trigonal Au<sub>5</sub>Ag<sub>4</sub>Sb in P3m1 by DFT-LDA (remark: doubtful: it includes the strain energy of another functional's geometry) → formation energy 0.3 eV per atom
NdNi4Si in Cmmm by r2SCAN meta-GGA (remark: doubtful: it includes the strain energy of another functional's geometry) → formation energy -0.5 eV per atom
triclinic PbBiAsSe<sub>5</sub> in P-1 by HSE06 hybrid DFT → formation energy -0.2 eV per atom
hexagonal Ti<sub>2</sub>NbRuN<sub>4</sub> in P-6m2 by MS-PBEl → formation energy -0.7 eV per atom
triclinic MnZnF<sub>4</sub> in P1 by GGA-PBEsol (remark: not the ground state) → formation energy -2.3 eV per atom
monoclinic Ba<sub>2</sub>BiSbO<sub>2</sub>Te<sub>3</sub> in Cm by MACE-MPA-0 (machine-learned potential) → formation energy -1.5 eV per atom
MnFeAu4Zn2 in P4/mmm by mBEEF (remark: doubtful: it includes the strain energy of another functional's geometry) → formation energy -0.2 eV per atom
orthorhombic Sr<sub>3</sub>Cu<sub>2</sub>Sn<sub>2</sub> in Immm by AM05 (remark: doubtful: it includes the strain energy of another functional's geometry) → formation energy -0.4 eV per atom
CsLaPbF6 in P321, P3 order with 40% unlike pairs by GGA-PBEsol → formation energy -3.2 eV per atom
Cu2ZnGeS2Se2 in P1, #1 by GGA-PBEsol → formation energy -0.4 eV per atom
orthorhombic Ga<sub>5</sub>N<sub>3</sub>Se<sub>3</sub> in Pmm2 by HSE06 hybrid DFT (remark: doubtful: it includes the strain energy of another functional's geometry) → formation energy -0.4 eV per atom
Fe2Al2Si in P-3m1 by MACE-MPA-0 (machine-learned potential) → formation energy -0.3 eV per atom
NpAl3 in Pm-3m by SevenNet-l3i5 (machine-learned potential) → formation energy -0.1 eV per atom
cubic Rb<sub>3</sub>SF in Pm-3m by SevenNet-l3i5 (machine-learned potential) → formation energy -1.6 eV per atom
hexagonal Ti<sub>4</sub>HfSiN<sub>2</sub> in P-6m2 by RPA@r²SCAN → formation energy -1.1 eV per atom
Zn2HgS2Te in Cm by GGA-PBEsol → formation energy -0.5 eV per atom
CuScBrI3 in P1 by rVV10 → formation energy -1.2 eV per atom
tetragonal HgPbTe<sub>2</sub> in P-4m2 by DFT-LDA → formation energy 0.0 eV per atom
monoclinic MnO<sub>4</sub> in P2/m, FM ordering by DFT-LDA (remark: doubtful: it includes the strain energy of another functional's geometry) → formation energy -1.1 eV per atom
cubic GaPbBi<sub>2</sub> in Fm-3m by SevenNet-l3i5 (machine-learned potential) → formation energy 0.1 eV per atom
rhombohedral LaLuO<sub>3</sub> in R-3c by GGA-PBEsol → formation energy -3.5 eV per atom
rhombohedral HfWCSi in R3m by SOGGA11 → formation energy -0.5 eV per atom
hexagonal Zr<sub>5</sub>Ta in P-62m by LAK (remark: doubtful: it includes the strain energy of another functional's geometry) → formation energy 0.1 eV per atom
tetragonal PdIrSi<sub>2</sub> in P4mm by r2SCAN meta-GGA → formation energy -0.5 eV per atom
hexagonal ZrScGa<sub>4</sub> in P6/mmm by rev-vdW-DF2 (remark: doubtful: it includes the strain energy of another functional's geometry) → formation energy -0.5 eV per atom
orthorhombic Pd<sub>4</sub>NiCuSn<sub>2</sub> in Pmmm by HSE06 hybrid DFT → formation energy -0.5 eV per atom
rhombohedral Lu<sub>3</sub>RhO in R-3c by r2SCAN meta-GGA → formation energy -1.7 eV per atom
MnBO3 in R-3c by GGA-PBEsol → formation energy -2.0 eV per atom
rhombohedral Zr<sub>4</sub>C<sub>3</sub>P in R-3m by GGA-PBEsol → formation energy -1.1 eV per atom
rhombohedral Rh<sub>3</sub>Te<sub>2</sub> in R32 by PET-OMat-S (machine-learned potential) → formation energy -0.2 eV per atom
trigonal NbW<sub>2</sub>MoSe<sub>8</sub> in P3m1 by r2SCAN meta-GGA (remark: doubtful: it includes the strain energy of another functional's geometry) → formation energy -0.7 eV per atom
MgHfPtZn in P42/mmc by HSE06 hybrid DFT → formation energy -0.7 eV per atom